First-principles data

Compound  Symmetry  Theory  Enthalpy of formation [eV per atom]
MgGeP2  P3m1  PET-MAD-S 1.6 (machine-learned potential)  -0.25
ordered Al0.25In0.75Sb  P-43m  DFT-LDA  -0.11